HSE gives Cs2NaNbSe4 (I-42m, No. 121) a theoretical energy gap of 2.62 eV.
GGA-PBEsol predicts that BaRh2O6 (P-31m) has an E_form of -1.27 eV per atom.